Compound  Case  Method  Remark  Transition-state energy referenced to the vapor-phase reactant [eV]
the reaction HCOOH* → HCOO* + H* on Ru(0001) precovered with 9.8 CO per nm²  1.02 nm² cell  r2SCAN+rVV10//rev-vdW-DF2  the same calculation in rev-vdW-DF2 missed its lab check on clean surfaces' barriers; any barrier to entering the layer is left out  -0.59
reaction Al(N(CH3)2)2(iPr-amd)* → Al(N(CH3)2)(iPr-amd)* + N(CH3)2* on Al/Co-terminated CoAl(110)  iPr-amd: N,N'-diisopropylacetamidinate  RPBE//rev-vdW-DF2  -  1.06
MoCl5(a) → MoCl4(a) + Cl(a) on the Mo(110) surface with a preadsorbed chlorine density of 5.3 atoms/nm²  1.12 nm² of surface per periodic cell  optB88-vdW//rev-vdW-DF2  the same calculation in rev-vdW-DF2 missed its lab check on clean surfaces' barriers; the layer rearranges into a higher form than its reference, and a lower one may exist; the barrier may be too low, as DFT didn't follow the whole path  -4.17
the reaction CH3OH* → CH3O* + H* on Rh(111) precovered with 6.0 CO per nm²  1.01 nm² cell  r2SCAN+rVV10//rev-vdW-DF2  the same calculation in rev-vdW-DF2 missed its lab check on clean surfaces' barriers; any barrier to entering the layer is left out; the slab's lower magnetic state isn't used  0.02